{"compound": "Cs2AgBiI5Br", "space_group": "I4mm, tetragonal", "method": "r2SCAN", "crystal density [g cm⁻³]": 4.967, "nearest-neighbor distance averaged over all atoms [angstrom]": 3.198, "unit-cell parameter a [angstrom]": 8.576, "c [angstrom]": 11.79, "mean Br–neighbor distance (2 nearest neighbors) [angstrom]": 2.859, "mean I–neighbor distance (2 nearest neighbors) [angstrom]": 3.034}
{"compound": "Ba3SrAu6", "space_group": "Amm2, orthorhombic", "method": "r2SCAN", "crystal density [g cm⁻³]": 9.297, "nearest-neighbor distance averaged over all atoms [angstrom]": 3.032, "unit-cell parameter a [angstrom]": 4.725, "b lattice parameter [angstrom]": 4.261, "c [angstrom]": 29.83, "mean Ba–neighbor distance (7 nearest neighbors) [angstrom]": 3.386}
{"compound": "Co2Rh3NiAl6", "space_group": "Immm, orthorhombic", "method": "PBEsol", "crystal density [g cm⁻³]": 7.241, "nearest-neighbor distance averaged over all atoms [angstrom]": 2.512, "unit-cell parameter a [angstrom]": 4.127, "b lattice parameter [angstrom]": 5.805, "c [angstrom]": 12.39, "mean Rh–neighbor distance (8 nearest neighbors) [angstrom]": 2.523}
{"compound": "Bi2TeSe2", "space_group": "Cm, monoclinic", "method": "r2SCAN+D3(BJ)", "crystal density [g cm⁻³]": 7.447, "nearest-neighbor distance averaged over all atoms [angstrom]": 2.926, "unit-cell parameter a [angstrom]": 20.67, "b lattice parameter [angstrom]": 4.208, "c [angstrom]": 7.246, "angle β between the conventional lattice vectors a and c [degrees]": 95.32, "experimental value": "Bi2TeSe2 (tetradymite structure, R-3m): density 7.94 g/cm³ (from X-ray cell)"}